Simulation summary

We ran PBEsol on HSE06 geometries on Mg on Si's site next to interstitial Cu in alpha-quartz SiO2 [P3221] (charge +2, spin 3/2, about C1 symmetry, nucleus: Mg with 4 O at 1.91 to 1.95 Å, part of the defect, 1.95 Å from the atom with the most spin) (remark: the isotropic part lacks core polarization) and found that its isotropic ²⁵Mg hyperfine coupling a is 2.50 MHz and its axial ²⁵Mg hyperfine coupling b (A∥ = a + 2b) is 0.06 MHz.
When Ge on Mg's site in MgO [Fm-3m] (charge +1, spin 1/2, about Oh symmetry, nucleus: Mg with 6 O at 2.07 to 2.13 Å, 3.01 Å from the atom with the most spin, mean of 12 alike) is calculated with DD-PBE0 on HSE06 geometries (remark: this charge is never the stable one; the isotropic part lacks core polarization), the isotropic ²⁵Mg hyperfine coupling a is 0.47 MHz and the axial ²⁵Mg hyperfine coupling b (A∥ = a + 2b) is -0.08 MHz.
We ran PBEsol on HSE06 geometries on an O-site vacancy paired with Mg on the Ti site in rutile TiO2 (charge +1, spin 1/2, about C1 symmetry, nucleus: Mg with 5 O at 1.95 to 2.02 Å, part of the defect, 2.0 Å from the atom with the most spin) (remark: this charge is never the stable one; the isotropic part lacks core polarization) and found that its isotropic ²⁵Mg hyperfine coupling a is 2.73 MHz and its axial ²⁵Mg hyperfine coupling b (A∥ = a + 2b) is -0.20 MHz.
When C on Si's site next to Mg on Si's site in beta-Si3N4 [P63/m] (charge -1, spin 1/2, about C1 symmetry, nucleus: Mg with 4 N at 1.94 to 2.02 Å, part of the defect, 3.24 Å from the atom with the most spin) is calculated with r²SCAN on HSE06 geometries (remark: the isotropic part lacks core polarization), the isotropic ²⁵Mg hyperfine coupling a is 1.22 MHz and the axial ²⁵Mg hyperfine coupling b (A∥ = a + 2b) is -0.11 MHz.